Q: What does r2SCAN + transition-state theory with r2SCAN vibrations give for orthorhombic calcium monosilicide in #63 (Ca-rich by 0.2 at.%) (remark: this method missed its lab check on diffusion in compounds; uses lower magnetic states in which it wasn't relaxed; a lower path may exist)?
A: The activation energy for net-transport (non-tracer) diffusion of Ca along the c axis at 300 °C is 1.46 eV, the log10 D_Ca (cm²/s) at 100 °C, ∥ c, net transport, not tracer is -27.6, the log10 D_Ca (cm²/s) at 300 °C, ∥ c, net transport, not tracer is -19.9, the log10 D_Ca (cm²/s) at 400 °C, ∥ c, net transport, not tracer is -18.1, the pre-exponential factor of the net-transport (non-tracer) diffusion coefficient of Ca along the c axis is 8e-08 cm²/s and the ΔV* for Ca diffusion ∥ c (net transport, not tracer) is -0.77 atomic volumes.

Task: estimate the RPBE + transition-state theory with r2SCAN vibrations result for tetragonal CaAl₄ in #139 (Ca-rich by 0.2 at.%) (remark: the same calculation in r2SCAN missed its lab check on diffusion in compounds; a lower path may exist).
Answer: activation energy for net-transport (non-tracer) diffusion of Ca in the basal plane at 300 °C 1.25 eV, log10 D of Ca (D in cm²/s, net transport, not tracer) at 100 °C, perpendicular to the c axis -21.0, log10 D of Ca (D in cm²/s, net transport, not tracer) at 300 °C, perpendicular to the c axis -15.0 and log10 D of Ca (D in cm²/s, net transport, not tracer) at 400 °C, perpendicular to the c axis -13.4

Task: estimate the r2SCAN + transition-state theory with r2SCAN vibrations result for rhombohedral calcium disilicide in #166 (no deviation from stoichiometry) (remark: this method missed its lab check on diffusion in compounds; a lower path may exist).
Answer: activation energy for net-transport (non-tracer) diffusion of Ca in the basal plane at 300 °C 2.21 eV, log10 D of Ca (D in cm²/s, net transport, not tracer) at 100 °C, perpendicular to the c axis -30.3, log10 D of Ca (D in cm²/s, net transport, not tracer) at 300 °C, perpendicular to the c axis -19.9, log10 D of Ca (D in cm²/s, net transport, not tracer) at 400 °C, perpendicular to the c axis -17.0, pre-exponential factor of the net-transport (non-tracer) diffusion coefficient of Ca in the basal plane 0.3 cm²/s and activation volume for net-transport (non-tracer) diffusion of Ca in the basal plane 0.88 atomic volumes

Task: estimate the r2SCAN + transition-state theory with r2SCAN vibrations result for cubic CaAl₂ in #227 (no deviation from stoichiometry) (remark: this method missed its lab check on diffusion in compounds; a lower path may exist).
Answer: local Arrhenius slope at 300 °C, as an activation energy, of the net-transport (not tracer) diffusivity of Ca 2.14 eV, lg D of Ca at 100 °C, mass-transport diffusivity rather than tracer diffusivity, D in cm² s⁻¹ -30.9, lg D of Ca at 300 °C, mass-transport diffusivity rather than tracer diffusivity, D in cm² s⁻¹ -20.8, lg D of Ca at 400 °C, mass-transport diffusivity rather than tracer diffusivity, D in cm² s⁻¹ -18.0, Arrhenius prefactor of the net-transport (non-tracer) diffusivity of Ca 0.01 cm²/s and activation volume for net-transport (non-tracer) diffusion of Ca 1.75 atomic volumes